DFT results

At the WC level, ZrSiO4 (zirconium silicate) (space group Pmn21) shows a computed band gap Eg of 2.91 eV. Measurements on ZrSiO4 (amorphous) find a band gap of 6.0 eV.